| Crystal | Space group | System | Theory | Result |
|---|---|---|---|---|
| shandite-type Rh3Pb2S2 | - | fixed Rh3Pb2Se2 cell | r2SCAN | mean distance to the nearest neighbour 2.498 Å; mean distance from the S site to its 3 nearest neighbours 2.328 Å |
| monoclinic W3MoSe7Te | Cm, #8 | sheared by +1.12% between the [001] and [010] axes | rVV10 | mean distance to the nearest neighbour 2.585 Å; shortest distance from Se to its first shell of neighbours 2.562 Å; longest distance from Se to its first shell of neighbours 2.586 Å |
| orthorhombic In2Sb2PAs3 | Pmm2, #25 | sheared by +3.38% between the [010] and [001] axes | PBEsol | mean distance to the nearest neighbour 2.694 Å; shortest distance from Sb to its first shell of neighbours 2.668 Å; longest distance from Sb to its first shell of neighbours 3.193 Å |
| tetragonal PtFe3 | P4/mmm, #123 | fixed MnFe3 cell | PBEsol | mean distance to the nearest neighbour 2.364 Å; mean distance from the Pt site to its 8 nearest neighbours 2.507 Å |
| rhombohedral TiW2B6 | R-3m, #166 | fixed TiMn2B6 cell | PBE | mean distance to the nearest neighbour 1.913 Å; mean distance from the W site to its 12 nearest neighbours 2.315 Å |
| hexagonal AlV | P-6m2, #187 | (0001) plane strained biaxially by +1.5%, remaining dimensions unchanged | PBEsol | mean distance to the nearest neighbour 2.711 Å; shortest distance from Al to its first shell of neighbours 2.711 Å; longest distance from Al to its first shell of neighbours 2.771 Å |
| cubic LuAuSn | F-43m, #216 | +1.6% strain along the [001] axis, no transverse cell relaxation | PBE | mean distance to the nearest neighbour 2.894 Å; shortest distance from Sn to its first shell of neighbours 2.894 Å; longest distance from Sn to its first shell of neighbours 2.894 Å |
| BaHfN2 | R3m | on the lattice of BaHfO2 | PBEsol | mean distance to the nearest neighbour 2.135 Å; mean distance from the N site to its first shell of neighbours 2.117 Å |
| monoclinic ScBP2 | C2/m, #12 | fixed AlBP2 cell | PBE | mean distance to the nearest neighbour 2.081 Å; mean distance from the Sc site to its first shell of neighbours 2.642 Å |
| TaW2Mo | P2/m | +2% uniaxial strain along [010], other dimensions held | PBEsol | mean distance to the nearest neighbour 2.734 Å; shortest distance from Mo to its first shell of neighbours 2.736 Å; longest distance from Mo to its first shell of neighbours 2.777 Å |
| CsScBr2Cl | P4/mmm | +2.25% biaxial strain in the (110) plane, other dimensions held | PBEsol | mean distance to the nearest neighbour 2.866 Å; shortest distance from Sc to its first shell of neighbours 2.582 Å; longest distance from Sc to its first shell of neighbours 2.711 Å |
| monoclinic Cs4As3Cl3 | Cm, #8 | fixed Cs4P3Cl3 cell | PBEsol | mean distance to the nearest neighbour 3.020 Å; mean distance from the As site to its first shell of neighbours 2.290 Å |